Simulation summary

compound, space group, method, remark, alloy formation energy referenced to the Fm-3m phases of iridium and cobalt [meV atom⁻¹]
tetragonal CoIr, No. 123, DFT (PBE), doubtful: the cell and its end members may not have kept one structure, 43.83